First-principles data

formula	symmetry	method	remark	E_mix (ref. ZrN and TiN, both Fm-3m) [meV per atom]
Zr2TiN3	No. 71	vdW-DF-cx	doubtful: it includes the strain energy of another functional's geometry	53.70